{"compound": "LaYIn3", "space_group": "Cmcm", "method": "r2SCAN", "La 5d orbital occupancy per atom": 2.2, "La 5d-band center vs. E_F (occupied states) [eV]": -1.83, "La 4f orbital occupancy per atom": 0.1, "La 4f-band center vs. E_F (occupied states) [eV]": -1.38, "Y 4d orbital occupancy per atom": 2.0, "Y 4d-band center vs. E_F (occupied states) [eV]": -1.61}
{"compound": "Al3Ga2Ag2", "space_group": "P-1, No. 2", "method": "r2SCAN", "Ag 4d orbital occupancy per atom": 9.7, "Ag 4d-band center vs. E_F (occupied states) [eV]": -5.80, "Ga 4s orbital occupancy per atom": 1.2, "Ga 4s-band center vs. E_F (occupied states) [eV]": -5.90, "Ga 4p orbital occupancy per atom": 2.2, "Ga 4p-band center vs. E_F (occupied states) [eV]": -4.22}
{"compound": "Ce3Ni2Ga2", "space_group": "Pbcm", "method": "r2SCAN", "Ce 5d orbital occupancy per atom": 2.3, "Ce 5d-band center vs. E_F (occupied states) [eV]": -2.04, "Ce 4f orbital occupancy per atom": 1.1, "Ce 4f-band center vs. E_F (occupied states) [eV]": -0.42, "Ni 3d orbital occupancy per atom": 8.8, "Ni 3d-band center vs. E_F (occupied states) [eV]": -2.12}
{"compound": "PdCuSr2O4", "space_group": "P4/mmm, No. 123", "method": "r²SCAN+U", "Cu 3d orbital occupancy per atom": 9.2, "band center ε_3d − E_VBM of occupied Cu states [eV]": -4.78, "Pd 4d orbital occupancy per atom": 8.6, "band center ε_4d − E_VBM of occupied Pd states [eV]": -2.50, "O 2p orbital occupancy per atom": 5.2, "band center ε_2p − E_VBM of occupied O states [eV]": -2.89}
{"compound": "Nb5Ti5Sb6", "space_group": "Amm2, No. 38", "method": "r2SCAN", "Ti 3d orbital occupancy per atom": 3.1, "Ti 3d-band center vs. E_F (occupied states) [eV]": -1.85, "Nb 4d orbital occupancy per atom": 4.4, "Nb 4d-band center vs. E_F (occupied states) [eV]": -2.20, "Sb 5s orbital occupancy per atom": 1.5, "Sb 5s-band center vs. E_F (occupied states) [eV]": -10.80}
{"compound": "Ga3Pd12Sb", "space_group": "P4/mmm, No. 123", "method": "r2SCAN", "Pd 4d orbital occupancy per atom": 9.3, "Pd 4d-band center vs. E_F (occupied states) [eV]": -2.73, "Ga 4s orbital occupancy per atom": 1.2, "Ga 4s-band center vs. E_F (occupied states) [eV]": -6.37, "Ga 4p orbital occupancy per atom": 1.9, "Ga 4p-band center vs. E_F (occupied states) [eV]": -3.80}
{"compound": "Ga4PtIr3La2", "space_group": "P-4m2, No. 115", "method": "r2SCAN", "Pt 5d orbital occupancy per atom": 8.9, "Pt 5d-band center vs. E_F (occupied states) [eV]": -3.84, "Ga 4s orbital occupancy per atom": 1.1, "Ga 4s-band center vs. E_F (occupied states) [eV]": -7.08, "Ga 4p orbital occupancy per atom": 2.1, "Ga 4p-band center vs. E_F (occupied states) [eV]": -3.47}
{"compound": "Ga2Rh5Si", "space_group": "Pbam, No. 55", "method": "r2SCAN", "Si 3p orbital occupancy per atom": 2.6, "Si 3p-band center vs. E_F (occupied states) [eV]": -4.53}